{"compound": "Ga₂AlP₃", "space_group": "Cmc2₁", "method": "HSE06 hybrid DFT", "theoretical bandgap [eV]": 2.32}
{"compound": "W3ReSiAs5", "space_group": "Cm", "system": "(100) surface", "method": "RPBE", "energy of hydrogen adsorption with the revised Perdew–Burke–Ernzerhof (RPBE) functional [eV]": -0.86, "energy of sulfur adsorption with the revised Perdew–Burke–Ernzerhof (RPBE) functional [eV]": -1.54, "RPBE adsorption energy difference E_ads(H) − E_ads(S) [eV]": 0.68}
{"compound": "CaAl₂ThO₆", "space_group": "Pmn2₁", "method": "r2SCAN meta-GGA", "electronic contribution to the dielectric constant from r2SCAN": 4.05}
{"compound": "La₂PBr₂", "space_group": "R-3m", "method": "vdW-DF3-opt2", "E_f [eV atom⁻¹]": -1.86}
{"compound": "ZnIn₂Te₂O₁₀", "space_group": "P4₂/mnm", "method": "r2SCAN meta-GGA", "mass density [g/cm3]": 6.62, "energy relative to competing phases [meV per atom]": 30, "energy of cohesion [eV atom⁻¹]": 4.04}
{"compound": "3-fold VO beside the dopant in Si-doped HfO₂ (4.8 nm) on SiO₂ (3 nm)", "method": "HSE06 defect levels and relaxation energies in a Poisson and trap-rate device model", "memory window (MW) [V]": 4.77, "log₁₀(t_ret/s)": 5.38, "common logarithm of the time to erase in seconds": -0.912}
{"compound": "PdThTe", "space_group": "P4/nmm", "method": "r²SCAN+rVV10", "theoretical bandgap [eV]": 0.00}
{"compound": "Ge, doped with 10^20.45 cm⁻³ Ga, grown at 900 °C with 10^−4 bar of hydrogen, annealed at 600 °C", "method": "VASP (PBEsol with hybrid band edges)", "remark": "in holes, at the solubility limit", "log10 doping limit (cm⁻³)": 20.67}
{"compound": "TiCoCuSn", "space_group": "F-43m", "method": "r2SCAN meta-GGA", "average volume per atom [Å^3/atom]": 14.3}
{"compound": "TlBO₃", "space_group": "R-3c", "method": "r²SCAN+rVV10", "net magnetization [μB/atom]": 0.00}
{"compound": "Th₂RhC₂", "space_group": "I4/mmm", "method": "r2SCAN meta-GGA", "mass density [g/cm3]": 10.95, "energy relative to competing phases [meV per atom]": 127, "energy of cohesion [eV atom⁻¹]": 7.02, "electronic density of states at the Fermi level N(EF) [per eV per atom]": 0.78}
{"compound": "RbNbO(SO₄)₂", "space_group": "Pnma", "method": "r2SCAN meta-GGA", "mass density [g/cm3]": 3.26, "energy relative to competing phases [meV per atom]": -33, "energy of cohesion [eV atom⁻¹]": 4.94}